DFT results

formula & symmetry & system & functional & remark & result \\
\hline
3-layer stack of H-MoTe2 in AbA BcB AbA stacking & - & anions in capital letters, lowest plane first, gate-doped equally from both sides, carrier distribution at 300 K, atoms not allowed to move & rev-vdW-DF2 & not checked against measurements & fraction of the added charge held by layer 1 from the bottom with the stack doped to 1×10¹³ electrons per cm² 0.31; fraction of the added charge held by layer 2 from the bottom with the stack doped to 1×10¹³ electrons per cm² 0.38; fraction of the added charge held by layer 3 from the bottom with the stack doped to 1×10¹³ electrons per cm² 0.31; fraction of the added charge held by layer 1 from the bottom with the stack doped to 3×10¹³ electrons per cm² 0.33; fraction of the added charge held by layer 2 from the bottom with the stack doped to 3×10¹³ electrons per cm² 0.35; fraction of the added charge held by layer 3 from the bottom with the stack doped to 3×10¹³ electrons per cm² 0.33 \\
In-Ga-Zn oxide (amorphous, 5:1:3 metal atomic ratio) & - & In atom (bonded to 5 O at 2.09 to 2.19 Å), quenched sample no. 3, free of defects & LAK on r²SCAN geometries & such values missed their lab check, which had only other elements; a learned potential made the glass; the sign means little, as η is near 1 & QCC C_Q for In-115 229 MHz \\
amorphous InGaZnO4 of low density (5.24 g/cm³) & - & Zn atom (bonded to 4 O and 1 H; to 4 O without the defect; 1.90 Å from the defect) at an O vacancy holding one H (charge +1; as H on metal; the missing O was bonded to 2 In, 1 Ga and 1 Zn; nearest metals Ga at 1.8 Å, Zn at 2.0 Å, In at 2.5 Å, In at 3.1 Å and In at 3.7 Å) & HSE06 on r²SCAN geometries & such values missed their lab check; a learned potential made the glass & C_Q(⁶⁷Zn) 34.5 MHz \\
gas-phase reaction Al(MeCp)I2 → AlI2 + MeCp & - & - & ωB97M(2)//PBE0-D3(BJ) & not checked against measurements & reaction enthalpy at 298 K 326.3 kJ mol⁻¹ \\
CCC adsorbed on Ni/Si-terminated NiSi(111) & - & - & rev-vdW-DF2 & this method missed its lab check & energy of formation from CH$_{4}$(g) and H$_{2}$(g) 5.31 eV \\
wurtzite ZnO & P6$_{3}$mc & substitutional vanadium on the Zn site & r²SCAN with HSE06 band edges & a further charge may be stable; this method missed its lab check & highest stable charge state 3 e; minimum stable charge state 0.00 e \\
the gas-phase reaction IrCp(CO)2 → Ir(CO)2 + Cp & - & - & r²SCAN-D4//PBE0-D3(BJ) & not checked against measurements; spin-orbit coupling is treated only roughly & reaction enthalpy for bond cleavage at 298 K 387.4 kJ mol⁻¹ \\
gaseous InCl3(thf) & - & name: trichloro(tetrahydrofuran)indium & binary-encounter-Bethe (BEB) theory on Hartree-Fock orbitals with an ωB97M-V threshold & not checked against measurements & σ$_{ion}$ (total, electron impact, 100 eV) 22.8 Å²; σ$_{ion}$ (total, electron impact, 200 eV) 18.4 Å²; σ$_{ion}$ (total, electron impact, 500 eV) 11.0 Å²; σ$_{ion}$ (total, electron impact, 1000 eV) 6.72 Å² \\
ligand exchange between [CrO$_{3}$(OH)]⁻ and HF yielding [CrO$_{3}$F]⁻ and H$_{2}$O in aqueous solution & - & - & ωB97M-V/SMD//B3LYP-D4 with 12 explicit outer waters & not checked against measurements, and ωB97M-V/SMD's mean absolute error on binding constants is 1.8 log units & logarithmic equilibrium constant log K at 25 °C 1.0; Δ$_{r}$G° at 25 °C -5.7 kJ mol⁻¹ \\
Al$_{3}$Li as a non-crystalline solid & - & melt-and-quench method & r²SCAN on PBEsol geometries & a learned potential made the glass & estimated proportion of the projected density of states (PDOS) at E$_{F}$ due to Al 84 %; estimated proportion of the projected density of states (PDOS) at E$_{F}$ due to Li 16 % \\
Ni + Cu system (two neutral atoms in free space) & - & lowest-lying state found, unrestricted orbitals & scalar-relativistic LDA & unlike r2SCAN's & net number of unpaired electrons at 0.9 Å 1 \\
amorphous In-Ga-O with In:Ga = 1:1 & - & Ga atom (bonded to 4 O; 3.98 Å from the defect) at interstitial H (charge -1; as H on metal; nearest metals Ga at 1.6 Å, In at 1.9 Å, Ga at 2.7 Å, In at 2.9 Å and Ga at 3.0 Å) & r2SCAN & such values missed their lab check; a learned potential made the glass; usually not the lowest form at this charge & C_Q(⁷¹Ga) 14.3 MHz; quadrupolar asymmetry 0.81 \\
gaseous IrO(OH)2 & - & name: dihydroxooxoiridium & ωB97X-D3(BJ) & - & Hirshfeld atomic charge of Ir 0.44 e; net Hirshfeld charge on the single-atom oxygen ligand of the central iridium -0.23 e; net charge of each hydroxo group from Hirshfeld population analysis -0.11 e; Hirshfeld N$_{α}$ − N$_{β}$ for the Ir atom 0.57; Hirshfeld spin density on the terminal O of the central Ir atom 0.41; ρ$_{spin}$ per OH ligand (Hirshfeld) 0.01 \\
free-standing (112) slab of tetragonal (P42/nmc) ZrO$_{2}$ with 8 cation layers & - & indices w.r.t. 3.6×3.6×5.2 Å cell, O swapped for 2 F on both sides, 1× per side per 37 Å² & one-shot HSE06 on r²SCAN+rVV10 orbitals and geometries & not checked against measurements; it may have no barrier to the lower form; only metastable & surface formation energy (mean of both faces, relative to the crystal and free HF and H2O at 0 K) 0.22 J m-2; relative energy (references: monoclinic P21/c bulk, free HF and free H$_{2}$O, 0 K) 161.0 meV per cation; substitution energy per O replaced with 2 F, relative to the clean slab, with HF as reactant and H$_{2}$O as by-product (negative if exothermic) -3.191 eV; Δ(E$_{vac}$ − E$_{VBM}$) relative to the bare film (bulk VBM, mean of the two faces) 2.54 eV \\
the second transition state in the aqueous cleavage of the Si-N bond of Si(NH2)3-NH2 (a cluster model of silicon nitride) by water (helped by NH4⁺) & - & 3 further explicit waters, etchant at 1 mol/L, associative path; at this point: Si-N breaks & B3LYP-D4/C-PCM & - & distance between the central Si and the leaving N 2.859 Å; imaginary frequency magnitude 82 cm⁻¹ \\
methylated amorphous SiO$_{2}$ with 2.8 Si-CH$_{3}$/nm² and 1.4 OH/nm² (model of SiOCH) & - & reaction OH* + CF3C2H4SH → C3H4F3S* + H2O, 1.45 nm² supercell & HSE06-D3(BJ)//r²SCAN+rVV10 & not checked against measurements; one patch of a glass that a learned potential made; the slab may have a lower form & E(adsorbed products) − E(separated reactants) -0.01 eV; ΔE$_{rxn}$ (separated reactants → separated products) 0.32 eV; annealed-surface reaction energy, separated reactants to separated products 0.18 eV; energy required to desorb the gaseous product 0.33 eV \\
monoclinic HfO$_{2}$ & - & O–Si defect pair (O$_{\mathrm{i}}$–Si$_{\mathrm{Hf}}$), charge +1, spin 1/2, about C1 symmetry, nucleus: Si with 6 O at 1.72 to 1.88 Å, part of the defect, 1.83 Å from the atom with the most spin & HSE06 & the isotropic part lacks core polarization & ²⁹Si A-tensor principal component of least magnitude 15.8 MHz; ²⁹Si hyperfine parameter A$_{2}$ (principal values ordered by magnitude) 17.0 MHz; ²⁹Si principal hyperfine coupling constant of largest magnitude 17.3 MHz \\
amorphous Al$_{2}$O$_{3}$ with 7.2 OH/nm² & - & dicarbonyl(cyclopentadienyl)cobalt adsorbed, 1.11 nm² supercell & transition-state theory on rev-vdW-DF2//r²SCAN+rVV10 & not checked against measurements; includes a surface proton's move; one patch of a glass that a learned potential made; the slab has a lower form & activation energy for molecular desorption from the Arrhenius equation at 250 °C 0.65 eV; lg(k$_{des}$/s⁻¹), molecular desorption, T = 150 °C 10.3; lg(k$_{des}$/s⁻¹), molecular desorption, T = 250 °C 11.8; lg(k$_{des}$/s⁻¹), molecular desorption, T = 350 °C 12.8 \\
an isolated pair of neutral Cd and Pt atoms & - & lowest electronic state found, relative to the separate atoms & scalar-relativistic MP2 & not checked against measurements & pair interaction energy at an interatomic distance of 0.9 Å 466.1 eV; pair interaction energy at an interatomic distance of 1 Å 294.9 eV \\
Si-O bond cleavage in Si(OH)$_{3}$-OH by HF in aqueous solution & - & 3 additional explicit H₂O, etchant at 1 mol L⁻¹, associative reaction path & ωB97M-V/C-PCM//B3LYP-D4 & this method missed its lab check & Gibbs free energy of association of the separated reactants into the reactant complex at 25 °C 18.2 kJ mol⁻¹; free energy of the Si–F bond-forming transition state TS1 relative to the isolated reactants at 25 °C 70.6 kJ mol⁻¹; relative Gibbs energy of intermediate 1 (adduct, 25 °C, separated reactants = 0) 37.4 kJ mol⁻¹; ΔG(IM2) relative to isolated reactants (adduct, T = 25 °C) 19.0 kJ mol⁻¹; G(TS3, Si-O breaking) − ΣG(isolated reactants) at 25 °C 25.2 kJ mol⁻¹; Gibbs free energy of the product complex relative to the separated reactants at 25 °C -6.3 kJ mol⁻¹ \\
adatom of O on free-standing monolayer WS2 (2H) under 2% biaxial compression & - & - & HSE06 & not checked against measurements & binding energy of the free neutral atom to the sheet (positive if bound) 2.86 eV \\
substrate-free film of 8 cation layers cut parallel to (100) from crystalline TiO$_{2}$ of the α-PbO$_{2}$ structure type (Pbcn) & - & bare slab, Miller indices for a 4.5 × 5.5 × 4.9 Å cell & one-shot HSE06 on r²SCAN+rVV10 orbitals and geometries & this method missed its lab check; the k-mesh can miss a band edge & ionization energy from the bulk VBM averaged over both surfaces 8.82 eV \\
(2×2)-O_fcc/Ir(111) at θ_O = 0.25 & - & surface Ir atom (bonded to 9 Ir, and to N of the adsorbate; 1.0 Å below the adsorbate-free surface's top heavy atom; one of 2 alike) beside intact adsorbed Hf(NMe2)4, at a coverage of 0.98/nm² & RPBE ΔSCF on r²SCAN+rVV10 geometries & its lab check passed, but had no case like this & Ir 4f7/2 binding energy (referenced to the Fermi level, calibrated to one measured line) 60.46 eV; ΔBE(Ir 4f7/2) vs. the substrate peak -0.35 eV \\
the reaction CH3OH* → CH3O* + H* on Ru(0001) precovered with 1.3 PhEt per nm² & - & 1.59 nm² cell, PhEt: ethylbenzene & RPBE//rev-vdW-DF2 & any barrier to entering the layer is left out & transition-state energy referenced to the vapor-phase reactant 0.76 eV \\
the gas-phase reaction GeH3I → GeH2 + HI & - & - & ωB97M(2)//PBE0-D3(BJ) & not checked against measurements & reaction enthalpy at 298 K 228.8 kJ mol⁻¹ \\
Ni$_{2}$SnP & Pnma & r2SCAN-relaxed structure, b < c < a & LAK & - & product of bulk resistivity and electron mean free path for current along a, with constant mean free path 19.9 ×10⁻¹⁶ Ω m²; ρ₀λ product along b (constant mean free path approximation) 9.72 ×10⁻¹⁶ Ω m²; ρ₀λ product along c (constant mean free path approximation) 25.2 ×10⁻¹⁶ Ω m²; resistivity-mean free path product ρλ in the constant-λ approximation (from the orientationally averaged conductivity) 15.6 ×10⁻¹⁶ Ω m² \\
cubic GaP & - & phosphorus–gallium divacancy (V$_{\mathrm{P}}$–V$_{\mathrm{Ga}}$), charge -3, spin 1/2, about Cs symmetry, nucleus: Ga with 3 P at 2.39 to 2.41 Å, with the most spin & PBEsol on HSE06 geometries & - & site spin magnetisation (Voronoi-cell integration) 0.347 electrons \\
gas-phase dissociative electron attachment e⁻ + SnCl2(NMe2) → SnCl(NMe2) + Cl⁻ & - & - & PBE0-D3(BJ)//ωB97X-D3(BJ) & not checked against measurements & thermochemical onset at 0 K -1.22 eV \\
decomposition of adsorbed SiCl$_{2}$CH$_{3}$ to adsorbed CH$_{3}$ and adsorbed SiCl$_{2}$ on the Co(0001) surface & - & - & optB88-vdW//rev-vdW-DF2 & not checked against measurements & reaction energy E$_{rxn}$, non-interacting separate adsorbates 0.28 eV \\
amorphous Ga-Zn-O with Ga:Zn = 1:2 & - & Zn atom (bonded to 4 O; 3.54 Å from the defect) at an O vacancy (charge 0; the missing O was bonded to 2 Ga and 1 Zn; nearest metals Ga at 1.6 Å, Ga at 1.6 Å, Zn at 2.9 Å, Zn at 3.4 Å and Zn at 3.4 Å) & LAK on r²SCAN geometries & such values missed their lab check; a learned potential made the glass; includes a lasting rearrangement of the glass & C_Q(⁶⁷Zn) 36.8 MHz \\
dissociation of an isolated RuH$_{2}$(CO)$_{3}$ molecule into RuH(CO)$_{3}$ and H⁻ upon capture of a free electron & - & - & r²SCAN-D4//ωB97X-D3(BJ) & not checked against measurements & thermochemical onset at 0 K 2.23 eV \\
Si–O bond cleavage in Si(OSiH$_{3}$)$_{3}$-OH (SiO$_{2}$ cluster model) by HF with H$_{3}$PO$_{4}$ in aqueous solution & - & 3 additional explicit water molecules, 1 M preassociated etchant, associative pathway & ωB97M-V/C-PCM//B3LYP-D4 & this method missed its lab check & ΔG‡ at 25 °C (maximum rise in G from the reactants or any prior minimum) 64.4 kJ mol⁻¹; log10 of the reaction rate per bond in 1/s from the Eyring equation at 25 °C with the preassociated etchant complex at 1 M 1.5 \\